Calculated properties

orthorhombic magnesium nickel carbide (Mg<sub>3</sub>NiC<sub>4</sub>) (Immm), (010)-oriented surface, 8.6 Å film | GGA-PBEsol | surface energy: 1.12 J/m2
tetragonal calcium manganese cobalt phosphide (CaMnCoP<sub>2</sub>) (I-4m2), (100)-oriented surface, 5.7 Å film | GGA-PBEsol (remark: doubtful) | surface energy: 2.03 J/m2
MgZnO2 (R3m), (11-20) surface, 4.9 Å film | GGA-PBE | surface energy: 1.12 J/m2
Sr2PtAgAs2 (P-6m2) | PET-OMat-S (machine-learned potential) | energy of formation: -0.88 eV/atom
aluminium antimonide (AlSb), (110) surface slab, about 13 Å thick, with P for the outermost Sb | HSE | electron affinity: 4.11 eV
hexagonal indium iron oxide (InFeO<sub>3</sub>) (P6<sub>3</sub>/mmc) | DFT-LDA | density of states within about 0.4 eV of the Fermi level: 0.542 states/eV per atom | spin polarisation near the Fermi level: -74.70 % | largest spin moment on one atom: 2.247 μB
B2 cobalt monoaluminide(110) surface (Pm-3m), 10.1 Å film | WC (remark: doubtful: it includes the strain energy of another functional's geometry) | surface energy: 2.40 J/m2
pyrite-type NiS2 (Pa-3), Pt substituting for Ni, 1 in 8 | SCAN (remark: doubtful: it includes the strain energy of another functional's geometry) | substitution energy: -1.68 eV